{"formula": "elementary reaction Ru(CH3C(CH2)CH3)Cl3* → RuCl3* + CH3C(CH2)CH3* on the Al termination of RuAl(100)", "xc": "r2SCAN+rVV10//rev-vdW-DF2", "remark": "this method puts whole depositions too far uphill; a bond is so stretched that an adsorbate may be little more than its pieces", "reaction energy E_rxn, non-interacting separate adsorbates [eV]": 1.10}
{"formula": "α-cristobalite SiO2(101) with 4.9 single silanols per nm²", "case": "band of the C-H stretch of CH bonded to two C and Hf (5 modes per cell) at the reacting site before the step O-Hf(C5H5)(NMe2)2* → O-HfH(C5H5)(NMe2)* + MeN=CH2 (earlier: HfCp(NMe2)3 binds at O-H and loses NMe2 as HNMe2), 1.6 nm² cell", "xc": "r2SCAN+rVV10", "d_avg of the bonds involved in the stretching mode [Å]": 1.081, "bond-projected interatomic force constant in Cartesian coordinates [eV/Å²]": 33.6}
{"formula": "diamond cubic Si", "case": "substitutional yttrium", "xc": "DD-RSH-CAM", "nearest-neighbour Y–Si distance, charge state +1 [Å]": 2.70, "off-center displacement of Y (charge state +1) [Å]": 1.06, "nearest-neighbour Y–Si distance, charge state 0 [Å]": 2.70, "off-center displacement of Y (charge state 0) [Å]": 1.05, "nearest-neighbour Y–Si distance, charge state -1 [Å]": 2.72, "off-center displacement of Y (charge state -1) [Å]": 1.04}
{"formula": "MoTaN", "sg": "P4/nmm, No. 129", "xc": "PBEsol", "remark": "not checked against measurements; the lattice has imaginary phonons at 295 K in one or more functionals", "(ρ₀λ)_a, constant mean free path [×10⁻¹⁶ Ω m²]": 9.01, "resistivity–mean free path product for transport along c, constant-λ approximation [×10⁻¹⁶ Ω m²]": 64.3, "product of bulk resistivity and electron mean free path, averaged over current directions, with constant mean free path [×10⁻¹⁶ Ω m²]": 12.6}
{"formula": "CF3COOH/Cu2O(111) adsorption system with a bare substrate", "case": "not dissociated, surface concentration 0.81E14 cm-2", "xc": "rev-vdW-DF2//r2SCAN+rVV10", "remark": "not checked against measurements; at best metastable, as a reacted form is lower in r2SCAN+rVV10", "adsorption energy, defined as E(adsorbate/surface) − E(surface) − E(free adsorbate) [eV]": -0.69}
{"formula": "surface reaction of acac ligands with adsorbed CH3OH to adsorbed Hacac and CH3O on Mo(111)", "case": "Hacac: acetylacetone (enol), acac: acetylacetonate", "xc": "harmonic transition-state theory on optB88-vdW//rev-vdW-DF2", "remark": "the same calculation in rev-vdW-DF2 missed its lab check on barriers; the saddle has no imaginary mode on a rigid slab", "log10 k_fwd (s⁻¹ per site, unit coverages) at 200 °C": 12.2, "log10 k_fwd (s⁻¹ per site, unit coverages) at 300 °C": 12.2, "log10 k_fwd (s⁻¹ per site, unit coverages) at 400 °C": 12.2, "base-10 logarithm of the per-site reverse rate constant in s⁻¹ at 300 °C and unit coverages": 12.1}
{"formula": "amorphous InGaZnO_x (In/Ga/Zn molar ratio 2/1/1)", "case": "In atom (with a share of the trapped electrons; neighbours O at 2.14, 2.23, 2.23 and 2.54 Å; nearest metal Ga at 2.80 Å; 1.75 Å from the defect) at an O vacancy holding one H (charge -1; as H on metal; the missing O was bonded to 2 In and 1 Ga; nearest metals Ga at 1.5 Å, In at 1.7 Å, In at 2.3 Å, Ga at 3.8 Å and In at 3.9 Å)", "xc": "r2SCAN", "remark": "such values missed their lab check, which had only other elements; a learned potential made the glass; metals trap two of the electrons, and in HSE06 such forms are almost never as stable as charge +1", "indium-115 quadrupolar coupling C_Q [MHz]": -367, "electric field gradient asymmetry parameter": 0.32}
{"formula": "CH on Ni/Si-terminated NiSi(111) in the presence of preadsorbed silicon (13.0 × 10¹⁴ atoms/cm²)", "case": "surface cell area 1.16 nm²", "xc": "r2SCAN+rVV10//rev-vdW-DF2", "remark": "the same calculation in rev-vdW-DF2 missed its lab check on clean surfaces", "formation energy relative to CH4(g) and H2(g) [eV]": 1.14, "E_ads − E_ads(clean surface), positive if weaker [eV]": 0.19}
{"formula": "anatase TiO2:Hf (1 Hf_Ti per 8 f.u.)", "case": "(001) film, -2% epitaxial strain, P-4 phase, ideal anatase axes, a ≤ b, monodomain, at constant strain and T = 0 K", "xc": "r2SCAN+rVV10 with PBEsol's Born charges and ε∞", "remark": "this method missed its lab check", "relative permittivity normal to the film between −1 and +1 MV/cm": 24.9, "induced polarization along the film normal at E = 1 MV/cm [μC/cm²]": 2.12, "energy-storage density W at 1 MV/cm normal to the film [J/cm³]": 1.06}
{"formula": "a-In-Ga-O (cation ratio In:Ga = 1:2)", "case": "O atom (bonded to 1 In and 2 Ga; 3.94 Å from the defect) at an O vacancy holding one H (charge +1; as H on metal; the missing O was bonded to 4 Ga; nearest metals Ga at 1.8 Å, Ga at 2.0 Å, Ga at 2.2 Å, Ga at 2.2 Å and Ga at 3.3 Å)", "xc": "LAK on r2SCAN geometries", "remark": "such values missed their lab check; a learned potential made the glass", "¹⁷O C_Q [MHz]": 4.80}
{"formula": "bare TiN(100) slab", "case": "reaction C2H5O* + H2 → EtOH + H* at a full inhibitor layer of ethanol (bound by EtOH → C2H5O* + ½ H2; 6.7 per nm²), 1.78 nm² supercell, gas pressure 10 Pa", "xc": "transition-state theory on r2SCAN+rVV10", "remark": "this method missed its lab check on layers' densities and losses; with estimated vibrations", "base-10 logarithm of the per-site net rate in s⁻¹ at 150 °C, assuming no competing reactions": -17.6, "base-10 logarithm of the per-site net rate in s⁻¹ at 250 °C, assuming no competing reactions": -12.8, "base-10 logarithm of the per-site net rate in s⁻¹ at 350 °C, assuming no competing reactions": -9.6, "base-10 logarithm of the per-site net rate in s⁻¹ at 450 °C, assuming no competing reactions": -7.3}
{"formula": "HfCp(NMe2)3 adsorbed on bare Ta(110)", "case": "not dissociated, surface concentration 0.81E14 cm-2", "xc": "rev-vdW-DF2", "remark": "the same calculation in r2SCAN+rVV10 missed its lab check", "adsorption energy, defined as E(adsorbate/surface) − E(surface) − E(free adsorbate) [eV]": -2.58}
{"formula": "the gas-phase dissociative electron attachment e⁻ + MoO2I → MoO2⁻ + I", "xc": "CCSD(T)//ωB97X-D3(BJ)", "remark": "not checked against measurements; some of this molecule's thresholds have a large triples correction", "thermodynamic threshold (T = 0 K) [eV]": 1.17}
{"formula": "Y-doped monoclinic ZrO2 (P21/c) with Y on 6.25% of cation sites and charge-compensating vacancies on 1.56% of O sites", "case": "on a (001) polar-phase template at -3% epitaxial strain, in its own energetically favored orientation, one Zr30Y2O63 quasirandom configuration", "xc": "LDA", "remark": "not checked against measurements; the monoclinic phase is strongly distorted", "⟨ε^S⟩, static relative permittivity": 18.3, "clamped static out-of-plane κ for the long axis along the film normal and the 2-fold axis in the film plane": 16.2, "ε∞ (mean)": 5.21, "lowest principal static dielectric constant at constant strain": 16.1, "second-largest principal static permittivity at constant strain": 18.6, "highest principal static k value at fixed strain": 20.0}
{"formula": "α-Al2O3", "sg": "R-3c", "case": "P on O's site", "xc": "r2SCAN", "unpaired electron number in the q = -1 state": 0.0, "on-site magnetic moment of P in the +4 charge state, integrated over the PAW sphere [μB]": 0.35, "on-site magnetic moment of P in the 0 charge state, integrated over the PAW sphere [μB]": 0.37}
{"formula": "CCO* dissociation into CO* and C* on Ir(211)", "xc": "harmonic transition-state theory on optB88-vdW//rev-vdW-DF2", "remark": "the same calculation in rev-vdW-DF2 missed its lab check on barriers", "log₁₀ of the forward rate constant kf (s⁻¹) at 200 °C": 10.0, "log₁₀ of the forward rate constant kf (s⁻¹) at 300 °C": 10.6, "log₁₀ of the forward rate constant kf (s⁻¹) at 400 °C": 11.0, "base-10 logarithm of the per-site reverse rate constant in s⁻¹ at 300 °C and unit coverages": 0.0}
{"formula": "decomposition of adsorbed CHNH2 to adsorbed NH2 and adsorbed CH on the Ru(10-11) surface", "xc": "optB88-vdW//rev-vdW-DF2", "remark": "the same calculation in rev-vdW-DF2 missed its lab check", "barrier height from the adsorbed reactant to the transition state [eV]": 0.89}
{"formula": "gas-phase ion-pair dissociation e⁻ + NHF → NF⁺ + H⁻ + e⁻", "xc": "B2GP-PLYP-D3(BJ)//ωB97X-D3(BJ)", "remark": "not checked against measurements", "thermodynamic threshold (T = 0 K) [eV]": 14.86}
{"formula": "ZrO2 (polar orthorhombic Pca2₁) doped with Sr on 3.12% of the cation sublattice and charge-balanced by vacancies on 1.56% of O sites", "case": "(001) layer under equibiaxial strain of -1%, one Zr31SrO63 special quasi-random cell, domain-wall-free polarization reversal through the tetragonal phase", "xc": "LDA", "remark": "not checked against measurements", "polarization reversal barrier [meV per formula unit]": 31.1, "total energy change on polarization reversal with the dopant configuration frozen [meV per formula unit]": 26.2, "half the switched polarization along c [μC/cm²]": 50.8}
{"formula": "pair of neutral Be and Ge atoms in vacuum", "case": "lowest state found, head-on (180° c.m. scattering), c.m. energies", "xc": "scalar-relativistic Hartree-Fock", "remark": "not checked against measurements", "apsis of the collision at 1 eV [Å]": 1.718, "apsis of the collision at 3 eV [Å]": 1.559, "apsis of the collision at 10 eV [Å]": 1.298, "apsis of the collision at 30 eV [Å]": 0.994, "apsis of the collision at 100 eV [Å]": 0.703, "apsis of the collision at 300 eV [Å]": 0.501}
{"formula": "2H-AlN", "case": "complex of titanium on the aluminum site and carbon on the nitrogen site, lowest-energy configuration for each charge state", "xc": "HSE06", "remark": "its two charges lie on unlike sites or axes; not checked against measurements", "defect level E(0/-1) − Ev, hydrostatic strain with ΔV/V₀ = -1.5% [eV]": 4.749, "defect level E(0/-1) − Ev, hydrostatic strain with ΔV/V₀ = +1.5% [eV]": 4.630, "(0/-1) charge transition level above the VBM at -2% biaxial strain in the (001) plane [eV]": 4.918, "(0/-1) charge transition level above the VBM at +2% biaxial strain in the (001) plane [eV]": 4.406, "CTL (0/-1) from the valence band edge at -1% strain, [100] uniaxial loading, most favourable orientation [eV]": 4.730, "CTL (0/-1) from the valence band edge at +1% strain, [100] uniaxial loading, most favourable orientation [eV]": 4.625}
{"formula": "Ti(CH2) adsorbed on the Si-terminated TiSi(210) surface (b < c < a)", "xc": "RPBE//rev-vdW-DF2", "remark": "the same calculation in rev-vdW-DF2 missed its lab check", "formation energy w.r.t. Ti(s) + CH4(g) + H2(g) [eV]": 1.91}
{"formula": "amorphous In-Ga-Zn oxide (In:Ga:Zn = 1:2:1)", "case": "O atom (bonded to 1 In, 1 Ga and 2 Zn at 1.96 to 2.17 Å), defect-free, quenched sample 2", "xc": "HSE06 on r2SCAN geometries", "remark": "such values missed their lab check; a learned potential made the glass", "¹⁷O C_Q [MHz]": 3.86}
{"formula": "clean (100) surface of MgO", "case": "reaction MgCl2(PMe3)* + 2 H* (on O) → Mg vacancy holding 2 H + MgCl2(PMe3)(g) at a top Mg atom (originally bonded to 5 O), 1.41 nm² surface cell", "xc": "HSE06-D3(BJ)//r2SCAN+rVV10", "remark": "not checked against measurements; a state may be metastable", "energy cost of releasing the etch product from the surface into the gas phase [eV]": 3.72}
{"formula": "La-substituted wurtzite Al0.75Sc0.25N (16.7% cation-site substitution)", "case": "(0001) thin film under -1% biaxial strain, one quasirandom Al28Sc12La8N48 supercell", "xc": "PBEsol", "remark": "not checked against measurements", "low-frequency dielectric constant for E ⊥ c, clamped cell": 13.48, "static dielectric constant along c at fixed strain": 16.57}
{"formula": "the reaction hfac* + CH3CH2OH* → Hhfac* + CH3CH2O* on Cu(111)", "case": "Hhfac: hexafluoroacetylacetone (enol), hfac: hexafluoroacetylacetonate", "xc": "harmonic transition-state theory on optB88-vdW//rev-vdW-DF2", "remark": "the same calculation in rev-vdW-DF2 missed its lab check on barriers", "base-10 logarithm of the per-site reverse rate constant in s⁻¹ at 300 °C and unit coverages": 10.3}
{"formula": "clean (110) surface of tungsten", "case": "reaction WCl5 → WCl4* + Cl* at a full inhibitor layer of bis(dimethylamino)dimethylsilane (bound by SiMe2(NMe2)2 → SiC4H12N* + C2H6N*; 1.3 per nm²), less one molecule per cell,, 1.48 nm² supercell, gas pressure 10 Pa", "xc": "transition-state theory on optB88-vdW//r2SCAN+rVV10", "remark": "not checked against measurements; from a constrained structure, not a true saddle; other bonds change too; with estimated vibrations", "log10 of the reverse rate constant in s⁻¹ at 400 °C": 5.4}
{"formula": "N2O_ads on rhodium (111)", "xc": "rev-vdW-DF2", "shortest N–Rh bond length between adsorbate and surface [Å]": 1.99, "d(N–N) in the adsorbate [Å]": 1.36, "nitrogen–oxygen bond length in the adsorbate [Å]": 1.21}
{"formula": "wurtzite GaN with Sc on 25% of the cation sites", "case": "(0001) film at 0% biaxial strain, one quasi-random Ga36Sc12N48 cell, single domain", "xc": "PBEsol", "remark": "the same calculation in r2SCAN+rVV10 missed its lab check", "effective d33 of a film clamped by its substrate, along the film normal [pm/V]": 5.77}
{"formula": "5-layer stack of InSe in AbbA BccB CaaC AbbA BccB stacking", "case": "stacking listed bottom to top, anions in uppercase", "xc": "LDA", "remark": "not checked against measurements; the LDA lacks long-range dispersion", "layer-layer binding energy per vdW interface [meV/Å^2]": 10.20}
{"formula": "wurtzite Al0.75Sc0.25N with 2.08% Ca on the cation sublattice and 2.08% O on the anion sublattice", "case": "fully relaxed, single Al35Sc12CaN47O SQS", "xc": "r2SCAN+rVV10", "remark": "not checked against measurements", "a-axis length [Å]": 3.231, "unit-cell edge c [Å]": 5.012}
{"formula": "gas-phase reaction Ir(EtCp)(C2H4)2 → Ir(C2H4)2 + EtCp", "xc": "ωB97M-V//PBE0-D3(BJ)", "remark": "not checked against measurements", "BDE_298 [kJ mol⁻¹]": 351.7, "Gibbs free energy of reaction at 298 K and 1 bar [kJ mol⁻¹]": 291, "Gibbs free energy of reaction at 500 K and 1 bar [kJ mol⁻¹]": 249, "Gibbs free energy of reaction at 700 K and 1 bar [kJ mol⁻¹]": 206}